Calculated properties

orthorhombic MgNiIn (space group Pnma, No. 62) was studied in r2SCAN, where its average Bader volume of Mg equals 7.2 Å^3, its average Bader volume of Ni equals 20.4 Å^3 and its average Bader volume of In equals 28.7 Å^3. Within r2SCAN, orthorhombic La2Ag2Au3 (space group Cmcm, No. 63) is found to have a L* value of 79, an a* of 2, a b* value of 11 and a CIELAB chroma of 11. Within r2SCAN, LaRh3Sn2 (space group P6mm) is found to have a modulus of elasticity in shear of 63.0 GPa, a modulus of elasticity in tension of 162 GPa, a Poisson ratio (ν) of 0.29, a volumetric mass density of 9.33 g/cm3, a bulk modulus under hydrostatic loading of 128 GPa and an AU of 0.02. CaNiAl2 (space group Cmcm) was studied in r2SCAN, where its Bader partial charge averaged over Ca sites equals 1.34 e, its Bader partial charge averaged over Ni sites equals -2.96 e and its Bader partial charge averaged over Al sites equals 0.81 e. Within r2SCAN, Er2CuB4O10 (space group P21/c) is found to have a C44 of 130 GPa, a C55 of 118 GPa, a C66 of 104 GPa, a C15 of -11.1 GPa, a C25 of -3.2 GPa and a C35 of 0.1 GPa. monoclinic Np2H2BrCl3 (space group Pm, No. 6) was studied in r2SCAN+rVV10, where its calculated VBM–CBM gap equals 1.72 eV. Ag6In (space group R-3) was studied in r2SCAN, where its Bader partial charge averaged over Ag sites equals -0.05 e and its Bader partial charge averaged over In sites equals 0.31 e. Within r2SCAN, Co2Ni7Pt2 (space group C2/m) is found to have a Co 3d PDOS per atom integrated over occupied states of 7.7, a mean energy of the filled cobalt 3d states measured from the Fermi level of -2.93 eV, a Ni 3d PDOS per atom integrated over occupied states of 8.8, a mean energy of the filled nickel 3d states measured from the Fermi level of -2.24 eV, a Pt 5d PDOS per atom integrated over occupied states of 9.0 and a mean energy of the filled platinum 5d states measured from the Fermi level of -3.97 eV. Within r2SCAN with spin–orbit coupling, trigonal VFeZn (space group P3m1, No. 156) is found to have a magnetization due to electron spin of 0.34 T. hexagonal LaVSn3 (space group P6_3/mmc, No. 194) was studied in r2SCAN, where its reflectance at a wavelength of 450 nm equals 54 %, its reflectance at a wavelength of 550 nm equals 60 %, its reflectance at a wavelength of 633 nm equals 59 % and its reflectance at a wavelength of 650 nm equals 59 %. Within r2SCAN, BaCa2MgAg4 (space group R-3m) is found to have a position of the reflectivity dip of 670 nm and a reflectance R(λ_dip) of 66 %. Within r2SCAN, NaY(PO4)F (space group C2/m) is found to have an electron effective mass m* along a direction tilted 6° from the reciprocal axis a* of 0.49 m0, an electron effective mass along the b axis of 0.52 m0 and an electron effective mass at 6° from the c axis of 0.59 m0. Within r2SCAN, rhombohedral Ag2GaAl4 (space group R-3m, No. 166) is found to have a modulus of elasticity in shear of 30.8 GPa, a modulus of elasticity in tension of 83.3 GPa, a Poisson ratio (ν) of 0.35, a volumetric mass density of 5.67 g/cm3, a bulk modulus under hydrostatic loading of 91.0 GPa and an AU of 1.4. rhombohedral Rb3Tl3GeO8 (space group R-3m, No. 166) was studied in r2SCAN shifted to the HSE06 gap, where its calculated absorption threshold measured from the band-gap energy equals 0.80 eV, its direct absorption edge (α = 10 μm⁻¹) equals 3.51 eV, its direct contribution to the absorption coefficient at 589 nm equals 0.00 per μm and its ideal solar cell efficiency for a 0.5 μm thick absorber with direct absorption only equals 5.7 %. Within r2SCAN+rVV10, CsNbSeS2 (space group P-1) is found to have a nearest-neighbour Nb–S distance of 2.33 Å, a nearest-neighbour Se–Se distance of 2.45 Å and a nearest-neighbour Cs–S distance of 3.48 Å. Nb4WSi3 (space group I4/mcm) was studied in r2SCAN, where its unscreened free-carrier plasma energy ħω_p equals 3.10 eV, its smallest principal value of unscreened ħω_p equals 2.89 eV, its energy of the lowest plasmon mode equals 20.90 eV, its quasi-static Q_LSPR (−ε1/ε2) at 633 nm equals 0.02, its solar energy absorption of an opaque layer equals 42 % and its daylight transmission at 10 nm thickness equals 19 %. Within r2SCAN, tetragonal Sc2Ni9Al (space group P4/mmm, No. 123) is found to have a magnetization M of 0.17 Bohr magnetons per atom. rhombohedral Y3InO6 (space group R-3, No. 148) was studied in r2SCAN, where its EFG Vzz (Y) equals -7.43 ×10²¹ V/m² and its electric field gradient asymmetry η at the yttrium nucleus equals 0.48. Within r2SCAN shifted to the HSE06 gap, monoclinic RbKCO3 (space group C2/c, No. 15) is found to have a direct absorption edge (α = 1 μm⁻¹) of 7.16 eV, a calculated absorption threshold measured from the band-gap energy of 1.43 eV, a direct absorption edge (α = 10 μm⁻¹) of 8.36 eV, a direct contribution to the absorption coefficient at 589 nm of 0.00 per μm and an ideal solar cell efficiency for a 0.5 μm thick absorber with direct absorption only of 0.0 %. orthorhombic V6Mn5Fe (space group Immm, No. 71) was studied in r2SCAN, where its magnetization equals 0.14 T and its spin polarization of the density of states at the Fermi level equals -1 %. RhZn2Ga (space group P63/mmc) was studied in r2SCAN, where its Bader partial charge averaged over Rh sites equals -1.02 e, its Bader partial charge averaged over Zn sites equals 0.31 e and its Bader partial charge averaged over Ga sites equals 0.41 e. Within r2SCAN+rVV10, triclinic C16H15FN4O (space group P-1, No. 2) is found to have a Bader partial charge averaged over C sites of 0.30 e, a Bader partial charge averaged over H sites of 0.14 e, a Bader partial charge averaged over O sites of -1.23 e, a Bader partial charge averaged over N sites of -1.27 e and a Bader partial charge averaged over F sites of -0.70 e. Within HSE06, Ta2Ru3Sn2 (space group R3m) is found to have a calculated VBM–CBM gap of 0.90 eV. Within r2SCAN, Nb2CoB2 (space group Cmmm) is found to have a Bader partial charge averaged over Nb sites of 1.24 e, a Bader partial charge averaged over Co sites of -0.52 e and a Bader partial charge averaged over B sites of -0.98 e.